Simulation summary

Zr₂RuIn [P2/m]
functional: r2SCAN
colour CIELAB (L*): 79
colour CIELAB (a*): 1
colour CIELAB (b*): 3
colour CIELAB (C*): 4

SnAs2O4 [P21/c]
functional: r2SCAN + spin-orbit coupling
r2SCAN gap with the coupling: 2.88 eV

V₆Mo₅Al [Immm]
functional: r2SCAN
nearest neighbours (V–Mo): 2.60 Å
nearest neighbours (V–Al): 2.68 Å

Y₃Zn₂Ga [P3̄m1]
functional: r2SCAN
bulk modulus: 67 GPa

ZrRhPdAl [I4̄m2]
functional: r2SCAN
electrons per atom (filled shells, Al 3p): 2.3
band centre from the Fermi level (filled shells, Al 3p): -3.39 eV

YZnGa₂ [Cmcm]
functional: r2SCAN
volume: 18.8 Å³/atom

Ba₂Ga₅Ge₃ [Ibam]
functional: r2SCAN
absorption of a small sphere in water (400 to 700 nm): 11 μm²/μm³
absorption of a small sphere in water (700 to 1350 nm): 4.6 μm²/μm³

Sr₂Cu₂Zn₁₅ [R3̄m]
functional: r2SCAN
plasma frequency: 4.74 eV
rms Fermi velocity: 6.48 ×10⁵ m/s
resistivity times mean free path: 15.5 ×10⁻¹⁶ Ω m²
lowest plasma frequency: 4.31 eV
highest plasma frequency: 5.49 eV
resistivity times mean free path along best axis: 11.9 ×10⁻¹⁶ Ω m²

CaCu₄In [F4̄3m]
functional: r2SCAN
calculated band gap: 0.00 eV

SrGeP2 [C2/c]
functional: r2SCAN
distance to the next valence band: 0.00 eV

K4ZrO4 [P-1]
functional: r2SCAN shifted to the HSE06 gap
refractive index at long wavelengths: 1.65
electronic permittivity: 2.73
refractive index at 589 nm: 1.68
birefringence at long wavelengths: 0.013
birefringence at 589 nm: 0.013
Abbe number: 38

PbPtTiO₆ [P3̄1c]
functional: r2SCAN
mean electron mass: 0.62 m_e

La₂Pd₃AgGa₄ [P4̄m2]
functional: r2SCAN
unscreened plasma energy of free electrons: 4.49 eV
least unscreened plasma energy over polarisations: 3.31 eV
lowest plasmon: 12.42 eV
plasmonic quality −ε1/ε2 at 633 nm: 0.67
sunlight absorbed by an opaque piece: 34 %
daylight through a 10 nm film: 36 %

Na3Ca3AlSb4 [P63mc]
functional: r2SCAN+rVV10
mean electron mass: 0.46 m_e

MgPt₅Si [P4/mmm]
functional: r2SCAN
mean Bader charge (Mg): 1.67 e
mean Bader charge (Pt): -0.66 e
mean Bader charge (Si): 1.63 e

Ta₄GaGe [P4/mcc]
functional: r2SCAN
plasma frequency: 3.42 eV
rms Fermi velocity: 3.96 ×10⁵ m/s
resistivity times mean free path: 17.4 ×10⁻¹⁶ Ω m²
lowest plasma frequency: 2.23 eV
highest plasma frequency: 5.01 eV
resistivity times mean free path along best axis: 8.51 ×10⁻¹⁶ Ω m²

ordered K₂NaAs₀.₅P₀.₅ [P6̄m2]
functional: r2SCAN+rVV10
mean Bader charge (K): 0.70 e
mean Bader charge (Na): 0.75 e
mean Bader charge (As): -2.14 e
mean Bader charge (P): -2.15 e

potassium hydrogen cyanamide [P2₁2₁2₁]
functional: r2SCAN+rVV10
electrons per atom (filled shells, H 1s): 0.5
band centre from the valence band top (filled shells, H 1s): -8.07 eV

Y2HfAg [P4/mmm]
functional: r2SCAN
interband ε2 (0.5 eV): 27
interband ε2 (0.75 eV): 30
interband ε2 (1 eV): 40
interband ε2 (1.25 eV): 39
interband ε2 (1.5 eV): 30
interband ε2 (2 eV): 18

Ba₅In₅Sn [P6̄m2]
functional: r2SCAN
interband ε2 (0.5 eV): 23
interband ε2 (0.75 eV): 23
interband ε2 (1 eV): 28
interband ε2 (1.25 eV): 29
interband ε2 (1.5 eV): 22
interband ε2 (2 eV): 19

Rb3LiSc2Cl9 [P-3m1]
functional: HSE06
calculated gap of one spin: 5.71 eV

Na₂TlBr₅ [Cmcm]
functional: r2SCAN+rVV10
energy above hull: 58 meV/atom
cohesive energy: 2.63 eV/atom
density: 4.04 g/cm³
formation energy with spin-orbit coupling: -1.121 eV/atom

ordered Pd₂Sb₀.₅As₀.₅ [Cmc2₁]
functional: r2SCAN
interband ε2 (0.5 eV): 66
interband ε2 (0.75 eV): 51
interband ε2 (1 eV): 50
interband ε2 (1.25 eV): 39
interband ε2 (1.5 eV): 30
interband ε2 (2 eV): 19

K₂Sc₂ZrSe₆ [C2/m]
functional: r2SCAN+rVV10
volume: 27.5 Å³/atom